Calculated properties

Li_Mg (next to 6 Mg and 8 Zn) in Mg5PtZn4 [P4/mmm, No. 123] (1 in 20) was studied in r2SCAN+SOC (remark: doubtful: it includes the strain energy of another functional's geometry), where its substitutional energy equals -0.17 eV. W_Pt in fluorite-type PtAl2 (1 in 8) was studied in TM, where its substitutional energy equals 4.83 eV. Se substituting for Cl (site 4 of 4) in KMo2O2Cl7 [C2/c] (1 in 14) was studied in TM (remark: doubtful: it includes the strain energy of another functional's geometry), where its substitutional energy equals 1.70 eV. Within r2SCAN+rVV10, Zn_Fe in ZrFeCo4 [F-43m, No. 216] (1 in 4) is found to have a substitutional energy of -0.05 eV.